Calculated properties

Ta((CH3)3CN)(N(CH3)2)(NH2) adsorbed on N-terminated ε-TaN(10-11) / r2SCAN+rVV10//rev-vdW-DF2 (remark: the same calculation in rev-vdW-DF2 missed its lab check) / formation energy ΔE_f with respect to solid tantalum and gaseous CH4, NH3 and H2 0.06 eV
Al(N(CH3)2)3Cl adsorbed on Al-terminated γ-TiAl(110) / RPBE//rev-vdW-DF2 (remark: the same calculation in rev-vdW-DF2 missed its lab check) / formation energy referenced to solid Al and gas-phase CH4, NH3, HCl and H2 4.43 eV
AlH(CH3) on Al/Sc-terminated Al3Sc(111) at an initial Al adatom coverage of 16.4 × 10¹⁴ cm⁻², 1.16 nm² cell / optB88-vdW//rev-vdW-DF2 (remark: the same calculation in rev-vdW-DF2 missed its lab check on clean surfaces; the surface itself rearranges; an adsorbed state may be short-lived) / formation energy with respect to solid Al and gas-phase CH4 -0.06 eV / adsorption energy difference from the bare surface (positive if weaker) 0.39 eV
CCHCHC(C)CCHO* on Ru(0001) / RPBE//rev-vdW-DF2 (remark: the same calculation in rev-vdW-DF2 missed its lab check) / formation energy referenced to gas-phase CH4, H2O and H2 10.17 eV
SiH2N(CH3)2 on the Si-terminated (10-12) surface of TaSi2 / r2SCAN+rVV10//rev-vdW-DF2 (remark: the same calculation in rev-vdW-DF2 missed its lab check) / formation energy ΔE_f with respect to gaseous CH4, NH3, SiH4 and H2 -0.02 eV
Ir(cyclo[C(CHCH3)CHCHCHCH])(cod) adsorbed on Ir(211), cod: 1,5-cyclooctadiene / RPBE//rev-vdW-DF2 (remark: the same calculation in rev-vdW-DF2 missed its lab check) / E_form (ref. Ir(s), CH4(g), H2(g)) 16.45 eV
F on O's site in amorphous In-Ga-Zn oxide (In:Ga:Zn = 1:4:1), at an O site originally bonded to Ga at 1.85 Å, Ga at 1.90 Å, Ga at 2.13 Å, Zn at 2.20 Å, Fermi level at the conduction band minimum, against ½F2 and ½O2 / HSE06 (relaxed in HSE06) (remark: a learned potential made the glass; not checked against measurements; one site in one model) / defect formation energy E^f[X^q] for q = +1 -0.44 eV / defect formation energy E^f[X^q] for q = -1 0.77 eV
substitutional nitrogen impurity (N_O) in an amorphous oxide of In and Zn in the atomic ratio 1:3, at an O site originally bonded to Zn at 1.93 Å, Zn at 2.02 Å, Zn at 2.03 Å, In at 2.11 Å, Fermi level at the conduction band minimum, against ½N2 and ½O2 / HSE06 (relaxed in HSE06) (remark: a learned potential made the glass; not checked against measurements, and a related check on crystals missed; one site in one model) / defect formation energy E^f[X^q] for q = +1 5.01 eV / defect formation energy E^f[X^q] for q = 0 4.39 eV / defect formation energy E^f[X^q] for q = -1 3.63 eV
Al(N(CH3)2)2Cp adsorbed on the Al/Rh-terminated RhAl(110) surface / RPBE//rev-vdW-DF2 (remark: the same calculation in rev-vdW-DF2 missed its lab check; some starts fell apart, so it may be short-lived) / formation energy referenced to the free CpAl(N(CH3)2)2 molecule -0.30 eV / formation energy ΔE_f with respect to solid aluminum and gaseous CH4, NH3 and H2 10.67 eV
oxygen vacancy near the interface of silicon (001) with HfO2, 6.6 Å into the amorphous HfO2 from interface 2, the lower (001) face of Si against HfO2, at a site bonded to 3 Hf, Fermi level at the VBM of Si, against O2 molecules / r²SCAN (remark: one site in one model; not checked against measurements) / E^f (q = +1) 5.58 eV / E^f (q = 0) 6.52 eV
IrF2 on the mixed aluminum/iridium-terminated IrAl (110) surface / optB88-vdW//rev-vdW-DF2 (remark: the same calculation in rev-vdW-DF2 missed its lab check) / E_form (ref. Ir(s), HF(g), H2(g)) 0.39 eV
MoP [P-6m2], neutral vacant P site, rich limits set by the pure elements or spontaneous vacancies, ignoring other compounds / PBEsol on r2SCAN geometries (remark: not checked against measurements) / E_f (Mo-rich) 1.69 eV / E_f (P-rich) 3.21 eV
H_i near the interfaces of the HfO2/SiO2/Si(001) stack, 0.2 Å into the amorphous SiO2 from interface 1, the upper (001) face of Si against SiO2, bonded to 2 Si at charge +1, bonded to 1 Si at charge -1, Fermi level at the VBM of Si, against H2 molecules / HSE06 (remark: one site in one model; its depth differs with its charge; not checked against measurements) / E^f (q = +1) 0.40 eV
molecular O2 trapped interstitially in an amorphous In/Ga/Zn oxide, In:Ga:Zn = 1:3:2, at a site beside a void where it rests at charge 0 as a triplet O2 molecule, with O bonded to no metal, and O bonded to no metal, Fermi level at the conduction band minimum, against O2 gas / r²SCAN (remark: a learned potential made the glass; not checked against measurements, and a related check on crystals missed; without dispersion; one site in one model) / defect formation energy E^f[X^q] for q = 0 0.59 eV / defect formation energy E^f[X^q] for q = -1 0.18 eV / defect formation energy E^f[X^q] for q = -2 -0.78 eV
In on As's site near the interface of Al2O3 on In-terminated InAs(001), 5.1 Å into the InAs from interface 1, the upper cation-terminated (001) face of InAs against Al2O3, at a site bonded to 4 In, Fermi level at the VBM of InAs, against tetragonal In and grey As / HSE06 (remark: one site in one model; a hybrid's energy for a metal is a doubtful reference; not checked against measurements) / E^f (q = -1) 2.94 eV / E^f (q = -2) 3.84 eV
incorporated water (one molecule, as H2O or two hydroxyls) in amorphous In-Ga-Zn-O with [In]:[Ga]:[Zn] = 1:1:2, at a site beside a void where it rests at charge 0 as two hydroxyls, with O bonded to Ga at 1.88 Å, In at 2.18 Å, and O bonded to Zn at 1.99 Å, Ga at 2.06 Å, Zn at 2.09 Å, Fermi level at the conduction band minimum, against water vapour / HSE06 (relaxed in HSE06) (remark: a learned potential made the glass; not checked against measurements, and a related check on crystals missed; without dispersion; one site in one model) / defect formation energy E^f[X^q] for q = 0 -0.44 eV
CH2C(C)O* on Mo(111) / rev-vdW-DF2 (remark: this method missed its lab check) / formation energy referenced to gas-phase CH4, H2O and H2 1.77 eV
fluorine interstitial in a-InGaZnO4, at a site where it rests at charge -1 as a fluoride ion, with F bonded to Ga at 1.88 Å, In at 2.49 Å, In at 2.56 Å, Fermi level at the conduction band minimum, against ½F2 / DD-PBE0 (remark: a learned potential made the glass; not checked against measurements; one site in one model) / defect formation energy E^f[X^q] for q = -1 -3.28 eV
O vacancy near the amorphous Al2O3/amorphous SiO2 interface, 4.4 Å into the amorphous Al2O3 from interface 1, at a site bonded to 3 Al, Fermi level at the VBM of amorphous Al2O3, against O2 molecules / r²SCAN (remark: one site in one model; includes a wider rearrangement of the stack; not checked against measurements) / E^f (q = +1) 3.52 eV
O-site vacancy in 1:2 Ga:Zn amorphous oxide (cation atomic ratio), mean over sites, Fermi level at the conduction band minimum, against ½O2 / HSE06 (relaxed in HSE06) (remark: a learned potential made the glass; not checked against measurements) / defect formation energy E^f[X^q] for q = +2 4.23 eV / defect formation energy E^f[X^q] for q = 0 3.66 eV
Mo(N(CH3)2)2(NH2) adsorbed on Mo/N-terminated β-Mo2N(001) / RPBE//rev-vdW-DF2 (remark: the same calculation in rev-vdW-DF2 missed its lab check) / formation energy ΔE_f with respect to solid molybdenum and gaseous CH4, NH3 and H2 4.04 eV
one added water molecule (whole or as two hydroxyls) in amorphous In-Zn oxide (In:Zn = 1:2), at a site beside a void where it rests at charge 0 as two hydroxyls, with O bonded to Zn at 1.99 Å, Zn at 2.14 Å, In at 2.27 Å, and O bonded to Zn at 2.09 Å, In at 2.17 Å, Fermi level at the conduction band minimum, against water vapour / HSE06 (relaxed in HSE06) (remark: a learned potential made the glass; not checked against measurements, and a related check on crystals missed; without dispersion; one site in one model) / defect formation energy E^f[X^q] for q = 0 -1.36 eV
Al(iPr-amd) adsorbed on Al/Ni-terminated NiAl(110), iPr-amd: N,N'-diisopropylacetamidinate / optB88-vdW//rev-vdW-DF2 (remark: the same calculation in rev-vdW-DF2 missed its lab check) / formation energy ΔE_f with respect to solid aluminum and gaseous CH4, NH3 and H2 4.00 eV
O at an interstitial site in amorphous Ga-Zn oxide (Ga:Zn = 5:1 at. ratio), at a site where it rests at charge 0 as a peroxide ion, with O bonded to Ga at 1.82 Å, and O bonded to Zn at 1.92 Å, Ga at 1.92 Å, Fermi level at the conduction band minimum, against ½O2 / HISS (remark: a learned potential made the glass; not checked against measurements, and a related check on crystals missed; a single hole may be bound too weakly; one site in one model) / defect formation energy E^f[X^q] for q = -1 -0.45 eV